Task: estimate the HSE06 result for a neutral aluminum self-interstitial in Al2SrAs2 (R-3m, no. 166) (35-atom supercell).
Answer: calculated widest band gap in the vicinity of the Fermi level 0.521 eV and calculated occupied-unoccupied gap 0.000 eV

Q: What does r²SCAN give for a (110)-oriented Ni7Pt2Co2 surface (C2/m, no. 12) (9.7 Å thick film)?
A: The net magnetic moment μ is 0.94 μB/atom.

Task: estimate the GGA-PBEsol result for a neutral Sn vacancy in SnGe5 (P-3m1) (36-atom cell, Ge-rich).
Answer: ΔE_f 0.16 eV

Task: estimate the HISS+SOC result for a neutral carbon vacancy (next to 3 Mo and 1 W) in MoW2SiC4 (P3m1, no. 156) (32-atom supercell).
Answer: D(E) averaged from about 0.4 eV below to about 0.4 eV above E_F 0.365 states/eV per atom

Task: estimate the r²SCAN result for stannite CdCu2GeSe4 (I-42m, no. 121).
Answer: calculated widest band gap in the vicinity of the Fermi level 0.242 eV and calculated occupied-unoccupied gap 0.155 eV
In the lab, it shows a band gap of 1.29 eV (stannite, 300 K, indirect).

Q: What does PET-OMAD-S (machine-learned potential) give for the (11-20) surface of SrGe2 (R-3m) (4.1 Å film)?
A: The specific surface energy is 0.64 J/m2.

Task: estimate the GGA-PBEsol result for a (010)-oriented NpLi2Na2O5 surface (Cm, no. 8) (6.7 Å thick film).
Answer: net magnetic moment μ 0.10 μB/atom

Task: estimate the r2SCAN+D3(BJ) result for an ultrathin sheet of Sn3TaSSe7 (Pm, no. 6) (layer count 2).
Answer: cleavage energy E_cl 0.32 J/m2

Task: estimate the r²SCAN result for Ca2SrBaSb2O (I4mm, no. 107).
Answer: ΔE_f -1.90 eV atom⁻¹

Q: What does GGA-PBEsol give for Zr3HfTi2Ge2P (Amm2)?
A: The average volume per atom is 17.6 A^3/atom.

Task: estimate the PBEsol+SOC result for EuIrSn2 (Cmcm).
Answer: net magnetic moment μ 1.69 μB/atom

Task: estimate the WC result for ZrMgLiNaSe4 (P2/m, no. 10) (remark: doubtful: it includes the strain energy of another functional's geometry).
Answer: ΔE_f -1.30 eV atom⁻¹

Task: estimate the HISS result for a (110)-oriented CoRh2Ru surface (P4/mmm, no. 123) (3.7 Å thick film).
Answer: calculated VBM–CBM gap 0.00 eV

Q: What does GGA-PBEsol give for zinc at the gallium position (site 2 of 3) in Ga4PtRh3Sr2 (P-4m2, no. 115) (1 out of 16)?
A: The D(E) averaged from about 0.4 eV below to about 0.4 eV above E_F is 0.409 states/eV per atom.

Task: estimate the GGA-PBEsol result for SrAg4Zn (P3m1).
Answer: D(E) averaged from about 0.4 eV below to about 0.4 eV above E_F 0.403 states/eV per atom

Task: estimate the HSE12s result for the (100) surface of La5Ir2Zn5 (C2/m) (11.5 Å film).
Answer: calculated VBM–CBM gap 0.00 eV